Calculated properties

Zr2Ge (I4/mcm, no. 140); DFT (r2SCAN); magnetic moment: 0.00 μB/atom
zinc-blende AlP (F-43m, no. 216); r2SCANh; magnetic moment: 0.00 μB/atom
RhPd7Se4S4 (P-4, no. 81); DFT (r2SCAN); magnetic moment: 0.00 μB/atom
CdSb4Se4 (P-3m1, no. 164); r2SCAN+rVV10; magnetic moment: 0.00 μB/atom
Ir13Mn3 (R-3m, no. 166); DFT (r2SCAN); magnetic moment: 0.00 μB/atom
CoNiYO4 (P-1, no. 2); r2SCAN+U; magnetic moment: 0.14 μB/atom
YNbF6 (R3); DFT (r2SCAN); magnetic moment: 0.00 μB/atom
MnSnVO6 (P21/c); r2SCAN+U+rVV10 (remark: the magnetic order is undecided); magnetic moment: 0.00 μB/atom
SnCd2SiP4 (I-4, no. 82); DFT (r2SCAN); magnetic moment: 0.00 μB/atom
Sr4HfTiO8 (Cmmm); DFT (r2SCAN); magnetic moment: 0.00 μB/atom
Ca5La2Mn8O24 (Pm); r2SCAN+U; magnetic moment: 0.00 μB/atom
Bi2Ir3Ta3 (P4/nmm, no. 129); r2SCAN+rVV10; magnetic moment: 0.00 μB/atom
AlRu4FeB2 (P-6m2, no. 187); DFT (r2SCAN); magnetic moment: 0.00 μB/atom
AlZn3As3 (P63mc, no. 186); r2SCAN+rVV10; magnetic moment: 0.00 μB/atom
SrAu5Al2As (I4mm); DFT (r2SCAN); magnetic moment: 0.00 μB/atom
Nb2SiO5 (P-1, no. 2); r2SCAN+rVV10; magnetic moment: 0.00 μB/atom
NbAuSn2 (P1); DFT (r2SCAN); magnetic moment: 0.00 μB/atom
Mg3O2 (Immm, no. 71); DFT (r2SCAN); magnetic moment: 0.00 μB/atom
RhIn3Fe3MnO12 (P63/mmc, no. 194); r2SCAN+U (remark: the magnetic order is undecided); magnetic moment: 0.00 μB/atom
ZrFe3Co8Al4 (P4/mmm); DFT (r2SCAN); magnetic moment: 1.00 μB/atom
Cd3P2 (R-3, no. 148); DFT (r2SCAN); magnetic moment: 0.00 μB/atom
Ir2TiO7 (P2, no. 3); r2SCAN+rVV10; magnetic moment: 0.00 μB/atom
Sc2Sr2B4O11 (P-1, no. 2); DFT (r2SCAN); magnetic moment: 0.00 μB/atom
Ga2SrGeSiO8 (P-1, no. 2); DFT (r2SCAN); magnetic moment: 0.00 μB/atom
Mn2Tb2O5 (Cm, no. 8); DFT (r2SCAN) (remark: 4f moments left out); magnetic moment: 0.00 μB/atom
Fe2VTi3C (Fd-3m, no. 227); DFT (r2SCAN); magnetic moment: 0.15 μB/atom
CuNi2Li6N3 (R-3, no. 148); DFT (r2SCAN); magnetic moment: 0.00 μB/atom
SnBiBa3O4 (P1, no. 1); DFT (r2SCAN); magnetic moment: 0.00 μB/atom
Ti3C2 MXene (P63/mmc); DFT (r2SCAN); magnetic moment: 0.00 μB/atom
Mo2SrO4 (P4/mmm, no. 123); DFT (r2SCAN); magnetic moment: 0.00 μB/atom
CdBiO2Br (I4mm, no. 107); r2SCAN+rVV10; magnetic moment: 0.00 μB/atom
BaHg2(AsO4)2 (P21/c); DFT (r2SCAN); magnetic moment: 0.00 μB/atom